| Crystal | Symmetry | Case | Theory | Remark | Result |
|---|---|---|---|---|---|
| iron gallium germanide (Fe₉Ga₂Ge) | I4/mmm | - | GGA-PBE | - | average DOS within approximately ±0.4 eV of the Fermi level 0.924 states/eV per atom; electron spin polarization in an energy window around EF -32.92 %; maximum local spin moment 2.452 μ_B |
| Si₈C₇Ge | P3m1 | - | LDA | - | average DOS within approximately ±0.4 eV of the Fermi level 0.111 states/eV per atom |
| nickel cobalt sulfide | Fd3̄m | -1.5% [001] uniaxial strain | GGA-PBE | - | average DOS within approximately ±0.4 eV of the Fermi level 0.529 states/eV per atom |
| Sr3Ta2S7 | C2/m | at 1 GPa | GGA-PBEsol | doubtful | average DOS within approximately ±0.4 eV of the Fermi level 0.241 states/eV per atom |
| VSeO₅ | Pnma | fixed SnSeO₅ cell | GGA-PBE | doubtful | average DOS within approximately ±0.4 eV of the Fermi level 0.237 states/eV per atom; electron spin polarization in an energy window around EF 93.52 % |
| hafnium titanium nitride (HfTi₅N₆) | P6̄m2 | fixed HfZr₅N₆ cell | AM05 | - | average DOS within approximately ±0.4 eV of the Fermi level 0.482 states/eV per atom |
| vanadium tantalum niobium oxide (V₂TaNbO₈) | Immm | +1.6% [001] uniaxial strain | rSCAN | - | average DOS within approximately ±0.4 eV of the Fermi level 0.385 states/eV per atom; electron spin polarization in an energy window around EF 90.75 %; maximum local spin moment 1.781 μ_B |
| tungsten molybdenum carbide (W₅Mo₂C₇) | Cm | +1.2% [001] uniaxial strain | GGA-PBE | - | average DOS within approximately ±0.4 eV of the Fermi level 0.178 states/eV per atom; energy relative to the unstrained structure 2.977 meV per atom; uniaxial stress σ (positive in tension) 7.472 GPa |